According to DFT-PBE, the (110) surface of RuIr (space group P4/mmm) (9.5 Å film) has an electronic density of states near the Fermi level (within about 0.2 eV) of 1.292 states/eV per atom.